Computed values

We ran r2SCAN on Y4RuNi3 in P4/mmm, #123 and found that its phonon resistivity ρph perpendicular to c at T = 300 K is 12.83 μΩ·cm, its phonon-limited resistivity along the c axis at 300 K is 8.222 μΩ·cm, its electron-phonon mass enhancement parameter λ is 0.200 and its electron mean free path λ (300 K) is 12.31 nm.
We ran r2SCAN on SrGa3Al4 in P4/mmm, #123 and found that its phonon resistivity ρph perpendicular to c at T = 300 K is 13.28 μΩ·cm, its phonon-limited resistivity along the c axis at 300 K is 72.95 μΩ·cm, its electron-phonon mass enhancement parameter λ is 0.326 and its electron mean free path λ (300 K) is 13.16 nm.